Simulation summary

Compound, Space group, Method, K0 [GPa]
HfTe3Se, Ama2, PET-OMAD-S (machine-learned potential), 32
V₂Ti₂O₇, "C2/m, monoclinic", PBEsol, 136
PdAu₂Sn₂, "C2/c, monoclinic", PET-OMat-S (machine-learned potential), 91
Pd₄S, "P-42₁c, tetragonal", PBEsol, 180
Ir₂Pd₂CoNi₃Si₄, "Fmm2, orthorhombic", SevenNet-l3i5 (machine-learned potential), 244
Co2WSiGe, Cmcm, HSE06, 238
RuCu3Ni5, Imm2, MACE-MPA-0 (machine-learned potential), 171
SnGe₄S₄Te, "R3m, rhombohedral", PET-OMAD-S (machine-learned potential), 44
Sr₂PdCuAs₂, "P-6m2, hexagonal", PBEsol, 68
K₂ScSbTe₄, "P2/m, monoclinic", PBEsol, 31
MgPd₆Ga₈, "R-3, rhombohedral", PBEsol, 123
Ni3AuSb8, R-3, PBEsol, 100